First-principles data

Task: estimate the HSEsol result for InBiF4 (space group Cmmm).
Answer: calculated smallest direct gap 2.612 eV

Q: What does PBEsol give for Si2N2O (space group Cmc21)?
A: The calculated smallest direct gap is 4.955 eV.

Task: estimate the HSE06@PBE result for Na2SrSnO4 (space group P-6m2, hexagonal) (uniaxial [0001] strain of +1.6%, laterally clamped).
Answer: calculated smallest direct gap 2.493 eV

Task: estimate the PBE0@PBE result for Mg2ZnO3 (space group P-3m1, trigonal) ((0001) in-plane biaxial strain of -2.4%).
Answer: calculated smallest direct gap 5.810 eV